- Pb (111) (Fm-3m)/Rb2SnCl6 (111) (Fm-3m) interface: r²SCAN+rVV10 with HSE06 band edges (remark: this method failed a lab check: a barrier's change between two metals on one substrate) electron Schottky barrier 0.229 eV, hole Schottky barrier 3.55 eV
- Sb2Te2Se on SnSe2: r²SCAN+rVV10 (remark: unreliable, as it has next to no gap) adhesion energy 14.1 meV/Å², interlayer distance 3.55 angstrom, interfacial dipole shift -0.160 eV
- In (101)/KBr (001) interface: r²SCAN+rVV10 with HSE06 band edges electron Schottky barrier 2.31 eV
- Ge/Si0.96875Ge0.03125 on Ge(001): HSE06+SOC conduction band offset (Si0.96875Ge0.03125 relative to Ge) -0.748 eV, valence band offset (Ge relative to Si0.96875Ge0.03125) 0.492 eV, computed bandgap of Ge 0.716 eV, computed bandgap of Si0.96875Ge0.03125 0.460 eV
- BaTiO3 (100) (Amm2)/GaAs (100) (F-43m) junction, lattice match 2: r²SCAN+rVV10 with HSE06 band edges valence band offset (BaTiO3 relative to GaAs) -2.78 eV, conduction band offset (BaTiO3 relative to GaAs) -0.572 eV
- P63/mmc Zr(10-10) on R-3m GaGeTe(0001): r²SCAN+rVV10 shortest film–substrate distance 2.79 angstrom, interface dipole (ID) -0.832 eV
- BeAl2O4 (010) (Pnma)/Ge (100) (Fd-3m) junction: r²SCAN+rVV10 with HSE06 band edges valence band offset (BeAl2O4 relative to Ge) -4.80 eV, conduction band offset (BeAl2O4 relative to Ge) 2.93 eV
- Fm-3m NiSi2(110) on P63mc GaN(11-20): r²SCAN+rVV10 shortest film–substrate distance 1.80 angstrom, interface dipole (ID) 0.357 eV
- NbBO4 (110) (I41/amd)/MgAs4 (101) (P41212) stack: r²SCAN+rVV10 interfacial work of separation 0.577 J m-2, shortest film–substrate distance 1.96 angstrom, interface dipole (ID) 0.885 eV
- a-Al0.5Ti0.5O1.07N0.46 on GaN: r²SCAN with hybrid band edges (remark: a learned potential made the glass) valence band offset (VBO, hole barrier) 0.315 eV
- P63/mmc BN(0001) on P4/nmm PrOI(001): r²SCAN+rVV10 with HSE06 band edges (remark: 4f levels left out) valence band offset (BN relative to PrOI) -0.208 eV, conduction band offset (BN relative to PrOI) 0.989 eV
- Pmmn TaNi3(010) on Fm-3m HfO2(111): r²SCAN+rVV10 with HSE06 band edges (remark: this method failed a lab check: a barrier's change between two metals on one substrate) electron Schottky barrier 1.31 eV, hole Schottky barrier 4.12 eV
- Sr2In2O5 (100) (Ima2)/BaTiO3 (11-20) (R3m) junction: r²SCAN+rVV10 with HSE06 band edges valence band offset (Sr2In2O5 relative to BaTiO3) 1.08 eV, conduction band offset (Sr2In2O5 relative to BaTiO3) -0.290 eV
- W(110) on ZrO2(−111) (baddeleyite structure): r²SCAN+rVV10 with HSE06 band edges electron Schottky barrier 1.49 eV
- Pt (111) (Fm-3m)/Ti3AlC (110) (Pm-3m) stack, lattice match 4: r²SCAN+rVV10 interfacial work of separation 6.26 J m-2, shortest film–substrate distance 2.41 angstrom, work function of Pt minus that of Ti3AlC 2.52 eV
- I4/mmm Ba4As2O(001) on Ia-3 Y2O3(110): r²SCAN+rVV10 with HSE06 band edges valence band offset (Ba4As2O relative to Y2O3) 3.31 eV, conduction band offset (Ba4As2O relative to Y2O3) -1.24 eV
- Cs2PtC2 (10-10) (P-3m1)/CdTe (110) (F-43m) junction: r²SCAN+rVV10 with HSE06 band edges valence band offset (Cs2PtC2 relative to CdTe) 1.65 eV, conduction band offset (Cs2PtC2 relative to CdTe) 1.88 eV
- Ba2SnO4 (001) (I4/mmm)/BaZrO3 (100) (Pm-3m) junction: r²SCAN+rVV10 with HSE06 band edges valence band offset (Ba2SnO4 relative to BaZrO3) -0.0341 eV, conduction band offset (Ba2SnO4 relative to BaZrO3) -0.292 eV
- Ta2O5 (100) (C2/c)/RbAgO (101) (I4/mmm) junction: r²SCAN+rVV10 with HSE06 band edges valence band offset (Ta2O5 relative to RbAgO) -2.24 eV, conduction band offset (Ta2O5 relative to RbAgO) -0.438 eV
- 2D heterostructure LaOCl/MoSTe: r²SCAN+rVV10 adhesion energy 13.2 meV/Å², interlayer distance 3.62 angstrom, interfacial dipole shift -0.0545 eV
- Ca3Lu4O9 in R32, (11-26) surface: r2SCAN meta-GGA (remark: perhaps lowered by a distortion) γ_surf 1.3 J m-2
- SrSn (010) (Cmcm)/KN3 (101) (I4/mcm) stack: r²SCAN+rVV10 (remark: this method failed a lab check: work of separation) interfacial work of separation 0.438 J m-2
- Mo (111) (Im-3m)/PbI2 (0001) (P63mc) interface: r²SCAN+rVV10 with HSE06 band edges (remark: this method failed a lab check: a barrier's change between two metals on one substrate) electron Schottky barrier -0.510 eV, hole Schottky barrier 2.71 eV
- Y2Si2O7 (110) (C2/m)/CaPtF6 (10-11) (R-3) junction: r²SCAN+rVV10 with HSE06 band edges valence band offset (Y2Si2O7 relative to CaPtF6) 1.28 eV, conduction band offset (Y2Si2O7 relative to CaPtF6) 3.25 eV